First-principles data

Task: estimate the B2GP-PLYP-D3(BJ)//ωB97X-D3(BJ) result for the gas-phase dissociative ionization e⁻ + SiMeF2 → SiF2 + CH3⁺ + 2 e⁻ (remark: not checked against measurements).
Answer: thermochemical reaction threshold ΔE(0 K) 11.57 eV